{"compound": "the transition state for diffusion of F into the Si-terminated IrSi(011) surface", "system": "axes b < a < c, 1.3 F atoms/nm², between its most stable site up to 2.15 Å deep and that 2.15 to 4.3 Å deep", "method": "rev-vdW-DF2", "remark": "a whole plane shifted sideways, so it may depend on the slab's size", "ν⊥(F) (lower of two modes perpendicular to the path, fixed host) [cm-1]": 380, "upper transverse-mode frequency of fluorine in the rigid-lattice approximation [cm-1]": 434}
{"compound": "single F atom inserted into amorphous Ru80P20", "system": "most stable position in a single cell, ruthenium neighbors at 2.17, 2.25, 2.45 and 2.47 Å", "method": "r2SCAN meta-GGA", "remark": "a most stable site has a host atom moved to another place, and a lower one may have been missed; a learned potential made the glass", "lowest of the three F vibrational frequencies with host atoms fixed [cm-1]": 207, "middle of the three F normal-mode frequencies in a rigid host [cm-1]": 213, "F vibrational frequency (frozen host, highest of three modes) [cm-1]": 292}
{"compound": "fluorine interstitial in the subsurface region of ScSi(010) (Sc-terminated)", "system": "c < a < b axes, F loading 1.7 atoms/nm², preferred subsurface site, depth 0–2.15 Å", "method": "rev-vdW-DF2", "remark": "run without spin, though it may be magnetic; metastable, as a structure with a displaced host atom lies lower", "lowest of the three vibrational frequencies of F (host atoms fixed) [cm-1]": 243, "second lowest of the three F normal-mode frequencies in a rigid host [cm-1]": 308, "F vibrational frequency (highest of three modes, frozen lattice) [cm-1]": 382}
{"compound": "atomic F on the Ni-terminated δ-Ni2Si(100) surface", "system": "cell axes with b < a < c, 1.9 F/nm², most stable site", "method": "rev-vdW-DF2", "lowest of the three vibrational frequencies of F (host atoms fixed) [cm-1]": 39, "second lowest of the three F normal-mode frequencies in a rigid host [cm-1]": 102, "F vibrational frequency (highest of three modes, frozen lattice) [cm-1]": 555}
{"compound": "interstitial fluorine beneath the stepped Mo(321) surface", "system": "least tightly bound of 6 adsorbed F per cell (10.8 per nm²), incorporated at its most favorable site up to 2.15 Å into the slab, with the others kept on the surface", "method": "rev-vdW-DF2", "lowest of the three vibrational frequencies of F (host atoms fixed) [cm-1]": 290, "second lowest of the three F normal-mode frequencies in a rigid host [cm-1]": 337, "F vibrational frequency (highest of three modes, frozen lattice) [cm-1]": 468}
{"compound": "atomic fluorine incorporated interstitially just below the (100)-oriented Cu surface", "system": "weakest-bound F at 10.2 atoms/nm² (6/cell), most stable site at 2.15–4.3 Å depth, others still adsorbed", "method": "rev-vdW-DF2", "remark": "a host atom moved far off its site; metastable, as a structure with a displaced host atom lies lower", "lowest of the three vibrational frequencies of F (host atoms fixed) [cm-1]": 95, "second lowest of the three F normal-mode frequencies in a rigid host [cm-1]": 165, "F vibrational frequency (highest of three modes, frozen lattice) [cm-1]": 358}
{"compound": "single F atom inserted into amorphous Hf41Si11N48", "system": "in one cell, at the highest saddle of the easiest endless path, with nearby atoms Hf 2.12, Hf 2.12, Hf 2.20, N 2.40 Å away", "method": "r2SCAN meta-GGA", "remark": "a learned potential made the glass; no mode is imaginary here, as the unstable one also moves the host", "lowest of the three F vibrational frequencies with host atoms fixed [cm-1]": 242, "middle of the three F normal-mode frequencies in a rigid host [cm-1]": 472, "F vibrational frequency (frozen host, highest of three modes) [cm-1]": 495}